DFT results

| crystal | case | theory | remark | result |
|---|---|---|---|---|
| reaction Ti(N(CH3)2)(Cp)* → Ti(N(CH3)2)* + (Cp)* on Si-terminated TiSi(210) (axes b < c < a) | - | RPBE//rev-vdW-DF2 | this method puts whole depositions too far uphill | reaction energy (each species adsorbed separately) 1.35 eV |
| wurtzite AlN with La on 8.33% of the cation sites | stress-free, one quasi-random Al44La4N48 cell, uniform polarization reversal through the layered hexagonal structure | HSE06 on r2SCAN+rVV10 geometries | - | calculated band gap (at the transition state) 3.62 eV |
| a-In–Ga–Zn–O with cation ratio In:Ga:Zn = 1:1:2 | O atom (bonded to 2 Ga and 1 Zn; 2.88 Å from the defect) at interstitial H (charge -1; as a hydroxyl; nearest metals Zn at 2.4 Å, Zn at 2.5 Å, Zn at 2.6 Å, In at 2.8 Å and Zn at 3.1 Å) | LAK on r2SCAN geometries | such values missed their lab check; a learned potential made the glass; it may ionize in a larger cell; metals trap two of the electrons, and in HSE06 such forms are almost never as stable as charge +1 | quadrupole coupling C_Q of ¹⁷O 4.16 MHz |
| gas-phase dissociative electron attachment e⁻ + MeCH=NH → CH3CHN⁻ + H | parent molecule: ethanimine | PBE0-D3(BJ)//ωB97X-D3(BJ) | not checked against measurements | thermochemical threshold energy at 0 K 3.17 eV |